Compound  Space group  Case  Theory  Remark  Surface energy [J/m2]
CoIrNb  #194  (11-20) surface plane, 8.4 Å film  r2SCAN+rVV10  doubtful: it includes the strain energy of another functional's geometry  2.9
BiSnAu  #216  (110) surface plane, 12.1 Å film  PET-OMAD-S (machine-learned potential)  -  0.4